With r²SCAN+rVV10, we obtain for AlN(0001) with 3 F per 4 outermost Al atoms, after adsorbing 6.0 HF per nm² (surface unit cell of 1.00 nm²) (remark: a rebuilt layer, which a real surface needn't reach; from a provisional projection; the polar slab has an unscreened field) an average N-Al back-bond ICOHP before surface modification (bonds that stay intact, surface N that receives 1 added H) of -5.64 eV and a final-state average ICOHP of the unbroken back bonds to Al of surface N atoms having 1 added H neighbours of -5.51 eV.